Crystal & Symmetry & Case & Functional & Remark & Result \\
\hline
RhPt3 & R-3m & (11-20) surface, 6.9 Å film & vdW-DF-cx & doubtful: it includes the strain energy of another functional's geometry & surface energy σ 2.73 J/m^2 \\
TiTaMo$_2$ & P4mm, No. 99 & (110) slab, 4.4 Å slab & mBEEF & doubtful: it includes the strain energy of another functional's geometry & surface energy σ 2.53 J/m^2 \\
La$_2$Zn$_3$Al$_6$ & P$\bar{6}$2m, No. 189 & - & GGA-PBEsol & - & E$_f$ -0.37 eV atom⁻¹ \\
LaRu$_2$GeN & Cmcm, No. 63 & neutral Ge vacancy, 30-atom host supercell & optB88-vdW & - & mean density of states in a window of roughly ±0.4 eV centred on E$_F$ 0.624 states/eV per atom \\
BaMgAu & P$\bar{6}$2m, No. 189 & (10$\bar{1}$0) slab, 14.0 Å slab & HSE06 & - & computed band-gap energy 0.00 eV \\
Sc$_4$RhPt$_2$Pd & R$\bar{3}$m, No. 166 & Ni-on-Pt substitution, sublattice concentration 1/8 & HSE06 & - & mean density of states in a window of roughly ±0.4 eV centred on E$_F$ 0.459 states/eV per atom \\
ordered In$_{0.625}$Al$_{0.375}$N & Pm, No. 6 & neutral In vacancy (site 2 of 4), 32 atoms per supercell, pure elements as reference & GGA-PBEsol & - & formation enthalpy 6.31 eV \\
YScInN$_3$ & P4/nmm, No. 129 & - & HSE06 & - & computed band-gap energy 1.65 eV \\
dihafnium selenide (Hf$_2$Se) & P6$_3$/mmc, No. 194 & (0001) slab, 12.2 Å slab & MGGAC & - & mean density of states in a window of roughly ±0.2 eV centred on E$_F$ 1.266 states/eV per atom \\
Co3Pd & - & (0001) film, about 8 Å thick, with W for the outermost Pd & HSE06 & - & magnetization M 1.33 μB per atom \\
ordered ZnSe$_{0.25}$Te$_{0.75}$ & P$\bar{4}$3m, No. 215 & - & GGA-PBEsol & - & computed largest eigenvalue gap in the neighborhood of the Fermi level 1.028 eV; computed highest occupied to lowest unoccupied eigenvalue gap 1.028 eV \\
Cr$_2$Rh & Fd$\bar{3}$m, No. 227 & vanadium-on-Cr substitution, sublattice concentration 1/16 & HSE06 & - & mean density of states in a window of roughly ±0.4 eV centred on E$_F$ 0.446 states/eV per atom \\